formula & symmetry & method & result \\
\hline
BaTcCoAs2 & I-4m2 & DFT (PBEsol) & E_form -0.6 eV atom⁻¹ \\
K2LiDyCl6 & R3 & r²SCAN+rVV10 & E_form -2.4 eV atom⁻¹ \\
Lu2W3O12 & P-4 & DFT (PBE) & V/N 21 Å3/atom \\
GeAs₂O₅ & I4̄ & DFT (PBE) & crystallographic density D_x 2.47 g/cm³; energy relative to the most stable decomposition products 18 meV per atom; E_coh per atom 4.49 eV atom⁻¹ \\